Relaxed structures from a DFT study of Cr at the coincidence interface of Mo(110) with bcc Ta(110)

They can include metastable forms and reference structures, such as a clean host or a free molecule. Learned potentials proposed many of the starting structures, and made any amorphous part.

A periodic cell (CrMo54Ta32), relaxed in r2SCAN with the first 17 atoms held:
87
Lattice="8.1857 0 0 -2.7286 7.7175 0 -0.6268 1.2572 22.9193" pbc="T T T"
Ta 3.364 1.287 19.558
Ta 6.138 2.074 19.581
Ta 0.764 3.126 19.567
Ta 3.575 4.18 19.581
Ta -1.836 4.964 19.558
Ta 0.819 6.128 19.581
Ta 3.491 6.987 19.611
Ta -2.021 7.843 19.581
Mo 5.173 5.881 21.932
Mo 1.683 8.348 21.932
Mo 3.439 3.192 22.01
Mo 6.141 3.328 22.01
Mo -0.281 5.822 22.01
Mo 2.494 5.797 21.977
Mo -1.053 8.415 22.01
Mo 4.36 8.436 21.977
Mo 0.693 3.268 22.154
Mo 0.432 0.74 1.316
Mo 3.2 0.714 1.302
Mo 5.906 0.742 1.314
Mo -0.515 3.344 1.306
Mo 2.252 3.311 1.311
Mo 4.969 3.321 1.321
Mo -1.393 5.896 1.319
Mo 1.353 5.874 1.315
Mo 4.074 5.886 1.291
Mo 1.357 2.042 3.525
Mo 4.085 2.047 3.526
Mo 6.813 2.041 3.531
Mo 0.448 4.617 3.528
Mo 3.174 4.617 3.535
Mo 5.897 4.62 3.533
Mo -0.465 7.186 3.526
Mo 2.268 7.186 3.529
Mo 4.993 7.189 3.537
Mo 0.457 0.775 5.768
Mo 3.189 0.774 5.77
Mo 5.914 0.774 5.767
Mo -0.452 3.349 5.766
Mo 2.278 3.347 5.768
Mo 5.005 3.346 5.764
Mo -1.358 5.923 5.768
Mo 1.37 5.92 5.766
Mo 4.096 5.921 5.765
Mo 1.383 2.074 7.993
Mo 4.108 2.076 7.996
Mo 6.835 2.075 8.001
Mo 3.197 4.647 8.002
Mo 0.472 4.653 7.995
Mo 5.928 4.653 7.996
Mo -0.437 7.224 7.985
Mo 2.286 7.224 7.993
Mo 5.02 7.226 7.996
Mo 0.499 0.794 10.21
Mo 3.215 0.814 10.212
Mo 5.941 0.819 10.218
Mo -0.4 3.362 10.203
Mo 2.31 3.385 10.218
Mo 5.045 3.4 10.223
Mo -1.347 5.937 10.211
Mo 1.372 5.963 10.212
Mo 4.092 5.972 10.203
Cr 5.929 4.652 12.214
Ta 4.228 2.245 12.538
Ta 6.973 2.155 12.508
Ta 0.381 4.656 12.494
Ta 3.225 4.803 12.509
Ta 5.057 7.143 12.484
Ta 1.517 2.092 12.572
Ta -0.444 7.212 12.591
Ta 2.259 7.358 12.568
Ta 6.238 5.06 14.746
Ta 3.387 1.073 14.973
Ta 0.608 3.137 15.037
Ta 0.851 5.981 14.98
Ta 3.566 6.835 15.02
Ta -2.04 7.997 14.98
Ta 6.05 2.027 15.055
Ta 3.443 3.909 15.059
Ta -0.633 4.075 17.242
Ta 4.89 5.964 17.238
Ta 7.538 1.155 17.289
Ta 2.063 2.139 17.302
Ta 4.834 3.08 17.282
Ta 2.128 5.032 17.294
Ta -0.615 6.962 17.275
Ta 2.099 7.901 17.284

A periodic cell (CrMo54Ta32), relaxed in r2SCAN with the first 17 atoms held:
87
Lattice="8.1857 0 0 -2.7286 7.7175 0 -0.6268 1.2572 22.9193" pbc="T T T"
Ta 3.364 1.287 19.558
Ta 6.138 2.074 19.581
Ta 0.764 3.126 19.567
Ta 3.575 4.18 19.581
Ta -1.836 4.964 19.558
Ta 0.819 6.128 19.581
Ta 3.491 6.987 19.611
Ta -2.021 7.843 19.581
Mo 5.173 5.881 21.932
Mo 1.683 8.348 21.932
Mo 3.439 3.192 22.01
Mo 6.141 3.328 22.01
Mo -0.281 5.822 22.01
Mo 2.494 5.797 21.977
Mo -1.053 8.415 22.01
Mo 4.36 8.436 21.977
Mo 0.693 3.268 22.154
Mo 0.418 0.718 1.314
Mo 3.183 0.691 1.302
Mo 5.889 0.717 1.313
Mo -0.531 3.32 1.306
Mo 2.237 3.289 1.313
Mo 4.954 3.298 1.323
Mo -1.411 5.874 1.317
Mo 1.335 5.852 1.315
Mo 4.057 5.864 1.291
Mo 1.33 2.003 3.527
Mo 4.056 2.006 3.527
Mo 6.787 2.001 3.53
Mo 0.418 4.581 3.529
Mo 3.144 4.579 3.535
Mo 5.869 4.58 3.53
Mo -0.493 7.148 3.526
Mo 2.239 7.148 3.53
Mo 4.967 7.149 3.536
Mo 0.427 0.711 5.771
Mo 3.139 0.704 5.783
Mo 5.873 0.715 5.761
Mo -0.492 3.295 5.762
Mo 2.235 3.289 5.763
Mo 4.965 3.291 5.758
Mo -1.39 5.878 5.782
Mo 1.319 5.87 5.77
Mo 4.057 5.866 5.76
Mo 1.335 1.981 7.976
Mo 4.044 1.988 7.974
Mo 6.787 2.001 7.98
Mo 0.408 4.603 7.976
Mo 3.142 4.577 7.981
Mo 5.885 4.592 7.98
Mo 2.212 7.149 7.975
Mo 4.994 7.149 7.977
Cr -0.489 7.151 7.954
Mo 0.448 0.69 10.165
Mo 3.138 0.705 10.157
Mo 5.88 0.711 10.18
Mo -0.481 3.284 10.173
Mo 2.227 3.291 10.18
Mo 4.971 3.299 10.198
Mo -1.395 5.87 10.153
Mo 1.29 5.881 10.167
Mo 4.043 5.87 10.173
Mo 5.798 4.471 12.433
Ta 6.898 1.94 12.469
Ta 1.418 1.992 12.52
Ta 4.119 2.094 12.464
Ta 0.286 4.559 12.489
Ta 3.048 4.663 12.473
Ta 4.999 7.021 12.476
Ta 2.198 7.232 12.517
Ta -0.499 7.132 12.558
Ta -1.85 5.192 14.927
Ta 3.402 1.087 14.97
Ta 6.066 2.185 15.029
Ta 0.712 3.162 15.021
Ta 3.587 3.971 15.033
Ta 0.913 5.981 14.959
Ta 3.557 6.937 15.005
Ta -2.056 8.054 14.958
Ta 7.55 1.195 17.283
Ta 2.092 2.157 17.289
Ta 4.859 3.116 17.265
Ta -0.578 4.093 17.264
Ta 2.165 5.055 17.289
Ta 4.889 6.022 17.263
Ta -0.596 6.981 17.27
Ta 2.113 7.927 17.276

A periodic cell (CrMo54Ta32), relaxed in r2SCAN with the first 17 atoms held:
87
Lattice="8.1857 0 0 -2.7286 7.7175 0 -0.6268 1.2572 22.9193" pbc="T T T"
Ta 3.364 1.287 19.558
Ta 6.138 2.074 19.581
Ta 0.764 3.126 19.567
Ta 3.575 4.18 19.581
Ta -1.836 4.964 19.558
Ta 0.819 6.128 19.581
Ta 3.491 6.987 19.611
Ta -2.021 7.843 19.581
Mo 5.173 5.881 21.932
Mo 1.683 8.348 21.932
Mo 3.439 3.192 22.01
Mo 6.141 3.328 22.01
Mo -0.281 5.822 22.01
Mo 2.494 5.797 21.977
Mo -1.053 8.415 22.01
Mo 4.36 8.436 21.977
Mo 0.693 3.268 22.154
Mo 0.417 0.719 1.314
Mo 3.183 0.691 1.302
Mo 5.889 0.717 1.313
Mo -0.531 3.321 1.305
Mo 2.237 3.289 1.312
Mo 4.955 3.298 1.322
Mo -1.41 5.874 1.317
Mo 1.335 5.852 1.315
Mo 4.058 5.864 1.292
Mo 1.329 2.004 3.528
Mo 4.056 2.008 3.527
Mo 6.788 2.002 3.53
Mo 0.421 4.578 3.528
Mo 3.146 4.577 3.534
Mo 5.871 4.579 3.531
Mo -0.494 7.149 3.523
Mo 2.24 7.149 3.53
Mo 4.966 7.151 3.535
Mo 0.426 0.732 5.779
Mo 3.138 0.725 5.775
Mo 5.876 0.719 5.761
Mo -0.482 3.285 5.771
Mo 2.229 3.279 5.78
Mo 4.965 3.288 5.759
Mo -1.397 5.868 5.764
Mo 1.329 5.86 5.761
Mo 4.057 5.864 5.758
Cr 1.328 2.003 7.972
Mo 4.029 1.999 7.973
Mo 6.811 2.003 7.978
Mo 0.426 4.555 7.976
Mo 3.139 4.563 7.98
Mo 5.882 4.579 7.981
Mo -0.496 7.176 7.963
Mo 2.236 7.151 7.976
Mo 4.978 7.161 7.976
Mo 0.445 0.713 10.155
Mo 3.136 0.726 10.165
Mo 5.883 0.713 10.179
Mo -0.468 3.273 10.164
Mo 2.222 3.278 10.16
Mo 4.971 3.296 10.191
Mo -1.401 5.86 10.171
Mo 1.302 5.869 10.177
Mo 4.044 5.869 10.177
Mo 5.805 4.47 12.427
Ta 6.899 1.938 12.464
Ta 1.417 1.994 12.521
Ta 4.118 2.095 12.455
Ta 0.293 4.557 12.49
Ta 3.053 4.663 12.474
Ta 4.997 7.022 12.484
Ta 2.198 7.231 12.52
Ta -0.5 7.133 12.559
Ta -1.85 5.193 14.926
Ta 3.402 1.088 14.968
Ta 6.065 2.186 15.025
Ta 0.71 3.163 15.021
Ta 3.588 3.972 15.032
Ta 0.912 5.981 14.96
Ta 3.556 6.937 15.009
Ta -2.056 8.054 14.96
Ta 7.55 1.196 17.283
Ta 2.092 2.157 17.289
Ta 4.86 3.116 17.264
Ta -0.578 4.093 17.264
Ta 2.165 5.055 17.29
Ta 4.89 6.022 17.264
Ta -0.596 6.981 17.271
Ta 2.112 7.928 17.276

A periodic cell (CrMo54Ta32), relaxed in r2SCAN with the first 17 atoms held:
87
Lattice="8.1857 0 0 -2.7286 7.7175 0 -0.6268 1.2572 22.9193" pbc="T T T"
Ta 3.364 1.287 19.558
Ta 6.138 2.074 19.581
Ta 0.764 3.126 19.567
Ta 3.575 4.18 19.581
Ta -1.836 4.964 19.558
Ta 0.819 6.128 19.581
Ta 3.491 6.987 19.611
Ta -2.021 7.843 19.581
Mo 5.173 5.881 21.932
Mo 1.683 8.348 21.932
Mo 3.439 3.192 22.01
Mo 6.141 3.328 22.01
Mo -0.281 5.822 22.01
Mo 2.494 5.797 21.977
Mo -1.053 8.415 22.01
Mo 4.36 8.436 21.977
Mo 0.693 3.268 22.154
Mo 0.417 0.719 1.314
Mo 3.183 0.691 1.302
Mo 5.889 0.718 1.313
Mo -0.531 3.321 1.306
Mo 2.237 3.289 1.312
Mo 4.955 3.299 1.322
Mo -1.41 5.874 1.317
Mo 1.336 5.852 1.315
Mo 4.057 5.864 1.292
Mo 1.331 2.004 3.526
Mo 4.058 2.008 3.53
Mo 6.784 2.004 3.53
Mo 0.422 4.579 3.528
Mo 3.148 4.577 3.535
Mo 5.868 4.58 3.53
Mo -0.492 7.149 3.523
Mo 2.24 7.15 3.531
Mo 4.964 7.152 3.536
Mo 0.418 0.722 5.761
Mo 3.158 0.731 5.783
Mo 5.865 0.727 5.771
Mo -0.494 3.292 5.761
Mo 2.248 3.285 5.771
Mo 4.958 3.279 5.778
Mo -1.399 5.867 5.761
Mo 1.332 5.867 5.761
Mo 4.055 5.863 5.761
Mo 1.354 2.006 7.975
Cr 4.051 1.998 7.97
Mo 6.76 2.005 7.979
Mo 0.421 4.579 7.977
Mo 3.155 4.552 7.98
Mo 5.87 4.57 7.98
Mo -0.48 7.165 7.962
Mo 2.23 7.174 7.975
Mo 4.967 7.154 7.978
Mo 0.438 0.702 10.175
Mo 3.158 0.734 10.154
Mo 5.87 0.723 10.17
Mo -0.481 3.281 10.172
Mo 2.242 3.287 10.171
Mo 4.964 3.289 10.173
Mo -1.401 5.861 10.175
Mo 1.305 5.876 10.177
Mo 4.041 5.869 10.171
Mo 5.801 4.476 12.426
Ta 6.896 1.948 12.463
Ta 1.418 1.992 12.523
Ta 4.12 2.096 12.455
Ta 0.292 4.559 12.494
Ta 3.055 4.664 12.467
Ta 4.996 7.028 12.481
Ta 2.199 7.233 12.519
Ta -0.499 7.132 12.566
Ta -1.852 5.188 14.925
Ta 3.402 1.086 14.968
Ta 6.065 2.181 15.026
Ta 0.709 3.159 15.023
Ta 3.584 3.969 15.029
Ta 0.91 5.979 14.962
Ta 3.556 6.932 15.007
Ta -2.055 8.05 14.962
Ta 7.549 1.194 17.283
Ta 2.091 2.156 17.29
Ta 4.859 3.114 17.264
Ta -0.579 4.091 17.264
Ta 2.165 5.053 17.289
Ta 4.889 6.02 17.263
Ta -0.596 6.98 17.272
Ta 2.112 7.927 17.276

A periodic cell (CrMo54Ta32), relaxed in r2SCAN with the first 17 atoms held:
87
Lattice="8.1857 0 0 -2.7286 7.7175 0 -0.6268 1.2572 22.9193" pbc="T T T"
Ta 3.364 1.287 19.558
Ta 6.138 2.074 19.581
Ta 0.764 3.126 19.567
Ta 3.575 4.18 19.581
Ta -1.836 4.964 19.558
Ta 0.819 6.128 19.581
Ta 3.491 6.987 19.611
Ta -2.021 7.843 19.581
Mo 5.173 5.881 21.932
Mo 1.683 8.348 21.932
Mo 3.439 3.192 22.01
Mo 6.141 3.328 22.01
Mo -0.281 5.822 22.01
Mo 2.494 5.797 21.977
Mo -1.053 8.415 22.01
Mo 4.36 8.436 21.977
Mo 0.693 3.268 22.154
Mo 0.418 0.719 1.314
Mo 3.184 0.691 1.302
Mo 5.889 0.718 1.313
Mo -0.531 3.321 1.306
Mo 2.237 3.289 1.313
Mo 4.954 3.299 1.322
Mo -1.41 5.875 1.317
Mo 1.335 5.852 1.315
Mo 4.057 5.865 1.291
Mo 1.331 2.004 3.526
Mo 4.059 2.006 3.528
Mo 6.785 2.003 3.529
Mo 0.42 4.581 3.527
Mo 3.145 4.58 3.535
Mo 5.866 4.582 3.531
Mo -0.491 7.148 3.523
Mo 2.241 7.148 3.533
Mo 4.964 7.152 3.535
Mo 0.415 0.718 5.762
Mo 3.158 0.711 5.774
Mo 5.866 0.706 5.778
Mo -0.493 3.294 5.759
Mo 2.239 3.295 5.762
Mo 4.964 3.289 5.76
Mo -1.398 5.869 5.764
Mo 1.339 5.877 5.778
Mo 4.046 5.873 5.77
Mo 1.33 2.004 7.976
Mo 4.061 1.978 7.973
Mo 6.776 1.994 7.979
Mo 0.424 4.593 7.975
Mo 3.136 4.601 7.98
Mo 5.873 4.586 7.981
Cr 2.237 7.149 7.97
Mo -0.463 7.154 7.963
Mo 4.943 7.152 7.977
Mo 0.434 0.699 10.175
Mo 3.159 0.712 10.165
Mo 5.87 0.702 10.16
Mo -0.482 3.285 10.178
Mo 2.229 3.297 10.179
Mo 4.969 3.299 10.191
Mo -1.402 5.862 10.172
Mo 1.312 5.886 10.158
Mo 4.03 5.88 10.163
Mo 5.796 4.479 12.427
Ta 6.897 1.947 12.471
Ta 1.417 1.993 12.524
Ta 4.121 2.095 12.455
Ta 0.287 4.559 12.498
Ta 3.047 4.665 12.467
Ta 4.995 7.03 12.476
Ta 2.201 7.233 12.518
Ta -0.497 7.132 12.559
Ta -1.849 5.191 14.926
Ta 3.402 1.087 14.967
Ta 6.065 2.185 15.028
Ta 0.712 3.16 15.025
Ta 3.587 3.969 15.028
Ta 0.914 5.98 14.961
Ta 3.559 6.934 15.005
Ta -2.054 8.052 14.96
Ta 7.551 1.194 17.283
Ta 2.092 2.156 17.29
Ta 4.859 3.115 17.264
Ta -0.578 4.092 17.265
Ta 2.166 5.054 17.289
Ta 4.89 6.022 17.263
Ta -0.595 6.98 17.271
Ta 2.113 7.927 17.275

A periodic cell (CrMo54Ta32), relaxed in r2SCAN with the first 17 atoms held:
87
Lattice="8.1857 0 0 -2.7286 7.7175 0 -0.6268 1.2572 22.9193" pbc="T T T"
Ta 3.364 1.287 19.558
Ta 6.138 2.074 19.581
Ta 0.764 3.126 19.567
Ta 3.575 4.18 19.581
Ta -1.836 4.964 19.558
Ta 0.819 6.128 19.581
Ta 3.491 6.987 19.611
Ta -2.021 7.843 19.581
Mo 5.173 5.881 21.932
Mo 1.683 8.348 21.932
Mo 3.439 3.192 22.01
Mo 6.141 3.328 22.01
Mo -0.281 5.822 22.01
Mo 2.494 5.797 21.977
Mo -1.053 8.415 22.01
Mo 4.36 8.436 21.977
Mo 0.693 3.268 22.154
Mo 0.417 0.719 1.314
Mo 3.184 0.691 1.302
Mo 5.889 0.717 1.313
Mo -0.532 3.321 1.305
Mo 2.237 3.289 1.313
Mo 4.955 3.298 1.323
Mo -1.411 5.874 1.317
Mo 1.335 5.852 1.315
Mo 4.057 5.864 1.291
Mo 1.329 2.004 3.525
Mo 4.059 2.006 3.528
Mo 6.787 2.001 3.53
Mo 0.418 4.581 3.528
Mo 3.147 4.579 3.534
Mo 5.867 4.581 3.531
Mo -0.495 7.149 3.523
Mo 2.243 7.146 3.53
Mo 4.965 7.15 3.538
Mo 0.408 0.706 5.78
Mo 3.147 0.715 5.766
Mo 5.885 0.71 5.771
Mo -0.495 3.29 5.761
Mo 2.237 3.292 5.759
Mo 4.967 3.293 5.76
Mo -1.41 5.873 5.773
Mo 1.331 5.866 5.76
Mo 4.065 5.877 5.778
Mo 1.319 1.994 7.974
Mo 4.056 1.998 7.974
Mo 6.793 1.981 7.979
Mo 0.414 4.583 7.977
Mo 3.154 4.587 7.979
Mo 5.869 4.606 7.979
Mo 2.265 7.15 7.976
Cr 4.969 7.15 7.974
Mo -0.513 7.153 7.963
Mo 0.425 0.688 10.154
Mo 3.146 0.718 10.175
Mo 5.893 0.706 10.17
Mo -0.482 3.282 10.172
Mo 2.23 3.294 10.184
Mo 4.973 3.303 10.19
Mo -1.414 5.868 10.161
Mo 1.305 5.875 10.177
Mo 4.053 5.882 10.153
Mo 5.799 4.478 12.423
Ta 6.901 1.945 12.463
Ta 1.419 1.997 12.529
Ta 4.123 2.094 12.459
Ta 0.289 4.563 12.493
Ta 3.052 4.664 12.475
Ta 4.997 7.027 12.477
Ta 2.202 7.231 12.517
Ta -0.499 7.137 12.558
Ta -1.851 5.192 14.924
Ta 3.403 1.087 14.969
Ta 6.067 2.186 15.025
Ta 0.712 3.164 15.025
Ta 3.587 3.969 15.032
Ta 0.912 5.983 14.96
Ta 3.556 6.936 15.006
Ta -2.055 8.055 14.96
Ta 7.55 1.196 17.283
Ta 2.092 2.157 17.29
Ta 4.86 3.115 17.264
Ta -0.578 4.093 17.264
Ta 2.165 5.055 17.289
Ta 4.89 6.022 17.263
Ta -0.596 6.981 17.271
Ta 2.113 7.928 17.275

A slab (CrMo54Ta32), relaxed in r2SCAN with the first 17 atoms held:
87
Lattice="8.1857 0 0 -2.7286 7.7175 0 0 0 35.09" pbc="T T F"
Ta 0.708 0.125 13.314
Ta 3.364 1.287 13.292
Ta 6.138 2.074 13.314
Ta 0.764 3.126 13.301
Ta 3.575 4.18 13.314
Ta 6.35 4.964 13.292
Ta 0.819 6.128 13.314
Ta 3.491 6.987 13.344
Mo 4.412 0.63 15.666
Mo 1.676 0.697 15.743
Mo 7.089 0.718 15.71
Mo 3.439 3.192 15.743
Mo 6.141 3.328 15.743
Mo -0.281 5.822 15.743
Mo 2.494 5.797 15.71
Mo 5.173 5.881 15.666
Mo 0.693 3.268 15.888
Ta 4.869 0.216 6.508
Ta 7.595 1.196 6.509
Ta 2.139 2.146 6.512
Ta 4.86 3.118 6.508
Ta -0.604 4.088 6.508
Ta 2.129 5.037 6.511
Ta 4.851 6.018 6.505
Ta -0.598 6.977 6.507
Ta 0.761 0.217 8.708
Ta 3.489 1.193 8.712
Ta 6.221 2.144 8.707
Ta 0.768 3.118 8.717
Ta 3.501 4.091 8.711
Ta 6.232 5.042 8.707
Ta 0.775 6.019 8.709
Ta 3.497 6.976 8.706
Ta 4.849 0.234 11.01
Ta 7.58 1.182 11.013
Ta 2.121 2.161 11.031
Ta 4.866 3.119 11.015
Ta -0.585 4.076 11.019
Ta 2.135 5.059 11.021
Ta 4.872 6.006 11.006
Ta -0.599 6.974 11.014
Mo 2.559 1.948 17.946
Mo 3.43 7.12 17.946
Mo -0.209 1.978 17.963
Mo 5.263 1.974 17.959
Mo 1.61 4.548 17.959
Mo -1.163 4.579 17.957
Mo 4.326 4.554 17.971
Mo -2.038 7.134 17.967
Mo 0.71 7.108 17.963
Mo 1.605 0.684 20.17
Mo 4.337 0.691 20.181
Mo 7.065 0.693 20.183
Mo 0.706 3.258 20.177
Mo 3.432 3.269 20.173
Mo 6.156 3.262 20.177
Mo -0.207 5.836 20.174
Mo 2.52 5.836 20.184
Mo 5.242 5.837 20.183
Mo -0.214 1.98 22.405
Mo 2.521 1.977 22.435
Mo 5.25 1.976 22.412
Mo -1.118 4.549 22.41
Mo 4.335 4.544 22.407
Mo 1.606 4.554 22.414
Mo -2.026 7.124 22.397
Mo 0.705 7.123 22.402
Mo 3.426 7.123 22.409
Mo 1.621 0.708 24.614
Mo 7.082 0.695 24.644
Mo 3.416 3.244 24.639
Mo 5.242 5.833 24.617
Mo -0.213 5.851 24.643
Mo 4.354 0.673 24.664
Mo 0.677 3.272 24.665
Mo 6.152 3.251 24.657
Mo 2.507 5.822 24.656
Mo 2.511 1.963 26.722
Cr -2.034 7.116 26.651
Mo -0.22 1.94 26.787
Mo 5.28 1.954 26.792
Mo 1.577 4.575 26.788
Mo 4.356 4.572 26.813
Mo 0.665 7.104 26.789
Mo -1.141 4.593 26.854
Mo 3.472 7.118 26.858
Mo 5.411 6.088 28.448

A slab (CrMo54Ta32), relaxed in r2SCAN with the first 17 atoms held:
87
Lattice="8.1857 0 0 -2.7286 7.7175 0 0 0 35.09" pbc="T T F"
Ta 0.708 0.125 13.314
Ta 3.364 1.287 13.292
Ta 6.138 2.074 13.314
Ta 0.764 3.126 13.301
Ta 3.575 4.18 13.314
Ta 6.35 4.964 13.292
Ta 0.819 6.128 13.314
Ta 3.491 6.987 13.344
Mo 4.412 0.63 15.666
Mo 1.676 0.697 15.743
Mo 7.089 0.718 15.71
Mo 3.439 3.192 15.743
Mo 6.141 3.328 15.743
Mo -0.281 5.822 15.743
Mo 2.494 5.797 15.71
Mo 5.173 5.881 15.666
Mo 0.693 3.268 15.888
Ta 4.871 0.215 6.508
Ta 7.597 1.195 6.508
Ta 2.141 2.146 6.511
Ta 4.862 3.117 6.508
Ta -0.602 4.088 6.508
Ta 2.131 5.037 6.511
Ta 4.853 6.017 6.505
Ta -0.596 6.976 6.507
Ta 0.762 0.216 8.708
Ta 3.49 1.193 8.711
Ta 6.222 2.143 8.707
Ta 0.77 3.117 8.717
Ta 3.502 4.09 8.711
Ta 6.234 5.042 8.707
Ta 0.777 6.018 8.709
Ta 3.499 6.975 8.706
Ta 4.85 0.234 11.01
Ta 7.581 1.182 11.013
Ta 2.122 2.161 11.03
Ta 4.867 3.118 11.015
Ta -0.584 4.075 11.018
Ta 2.135 5.059 11.021
Ta 4.874 6.005 11.006
Ta -0.597 6.973 11.014
Mo 2.557 1.948 17.95
Mo 3.429 7.12 17.945
Mo -0.21 1.976 17.964
Mo 5.262 1.973 17.958
Mo 1.61 4.549 17.96
Mo -1.163 4.578 17.957
Mo 4.326 4.554 17.97
Mo -2.038 7.133 17.965
Mo 0.708 7.109 17.963
Mo 1.608 0.686 20.172
Mo 4.339 0.689 20.181
Mo 7.065 0.691 20.181
Mo 0.707 3.258 20.175
Mo 3.432 3.267 20.172
Mo 6.155 3.261 20.176
Mo -0.209 5.837 20.174
Mo 2.518 5.836 20.182
Mo 5.239 5.84 20.184
Mo -0.216 1.976 22.404
Mo 2.52 1.975 22.433
Mo 5.247 1.972 22.411
Mo -1.117 4.547 22.4
Mo 4.332 4.548 22.405
Mo 1.607 4.553 22.404
Mo -2.03 7.127 22.406
Mo 0.704 7.123 22.411
Mo 3.425 7.123 22.416
Mo 1.609 0.71 24.63
Mo 6.137 3.244 24.625
Mo 0.686 3.272 24.646
Mo 3.409 3.255 24.63
Mo 5.255 5.83 24.612
Mo -0.2 5.862 24.627
Mo 4.351 0.68 24.679
Mo 7.071 0.69 24.671
Mo 2.52 5.83 24.67
Cr -1.046 4.497 26.64
Mo 2.505 1.988 26.735
Mo -0.223 2.013 26.814
Mo 5.286 1.993 26.799
Mo 1.571 4.548 26.814
Mo 4.38 4.555 26.793
Mo -2.022 7.078 26.796
Mo 0.697 7.081 26.797
Mo 3.44 7.111 26.837
Mo 6.14 5.196 28.447

A slab (CrMo54Ta32, net moment 3.3 μB), relaxed in r2SCAN with the first 17 atoms held:
87
Lattice="8.1857 0 0 -2.7286 7.7175 0 0 0 35.09" pbc="T T F"
Ta 0.708 0.125 13.314
Ta 3.364 1.287 13.292
Ta 6.138 2.074 13.314
Ta 0.764 3.126 13.301
Ta 3.575 4.18 13.314
Ta 6.35 4.964 13.292
Ta 0.819 6.128 13.314
Ta 3.491 6.987 13.344
Mo 4.412 0.63 15.666
Mo 1.676 0.697 15.743
Mo 7.089 0.718 15.71
Mo 3.439 3.192 15.743
Mo 6.141 3.328 15.743
Mo -0.281 5.822 15.743
Mo 2.494 5.797 15.71
Mo 5.173 5.881 15.666
Mo 0.693 3.268 15.888
Cr 6.224 5.053 4.484
Ta 4.882 0.207 6.48
Ta 7.595 1.19 6.479
Ta 2.13 2.155 6.486
Ta 4.874 3.126 6.462
Ta -0.571 4.064 6.534
Ta 2.13 5.039 6.481
Ta 4.826 6.032 6.531
Ta -0.603 6.962 6.462
Ta 0.764 0.217 8.703
Ta 3.49 1.192 8.689
Ta 6.221 2.139 8.704
Ta 0.783 3.107 8.741
Ta 3.499 4.087 8.705
Ta 6.233 5.04 8.734
Ta 0.779 6.02 8.706
Ta 3.484 6.984 8.727
Ta 4.846 0.236 11.005
Ta 7.581 1.181 11.012
Ta 2.125 2.158 11.025
Ta 4.869 3.12 11.014
Ta -0.585 4.074 11.022
Ta 2.135 5.06 11.021
Ta 4.874 6.004 11.009
Ta -0.598 6.97 11.012
Mo 3.428 7.119 17.941
Mo 2.556 1.946 17.95
Mo -0.21 1.974 17.964
Mo 5.261 1.972 17.96
Mo 1.609 4.546 17.96
Mo -1.163 4.576 17.954
Mo 4.325 4.553 17.969
Mo -2.039 7.131 17.964
Mo 0.707 7.107 17.964
Mo 1.607 0.685 20.173
Mo 4.34 0.684 20.177
Mo 7.065 0.689 20.184
Mo 0.698 3.26 20.172
Mo 3.428 3.262 20.173
Mo 6.155 3.258 20.176
Mo -0.209 5.834 20.174
Mo 2.517 5.833 20.184
Mo 5.24 5.835 20.179
Mo -0.214 1.97 22.412
Mo 2.517 1.972 22.409
Mo 5.243 1.973 22.41
Mo -1.122 4.546 22.41
Mo 1.608 4.547 22.412
Mo 4.337 4.545 22.41
Mo -2.03 7.116 22.41
Mo 0.696 7.12 22.41
Mo 3.426 7.118 22.41
Mo 1.608 0.686 24.651
Mo 4.336 0.685 24.652
Mo 7.065 0.688 24.652
Mo 0.697 3.258 24.653
Mo 3.425 3.257 24.651
Mo 6.154 3.259 24.651
Mo -0.214 5.831 24.652
Mo 2.515 5.829 24.652
Mo 5.243 5.831 24.653
Mo -0.213 1.971 26.769
Mo 2.519 1.969 26.772
Mo 5.243 1.971 26.773
Mo -1.127 4.546 26.773
Mo 1.605 4.543 26.769
Mo 4.335 4.543 26.773
Mo -2.032 7.116 26.773
Mo 0.696 7.116 26.773
Mo 3.425 7.116 26.773
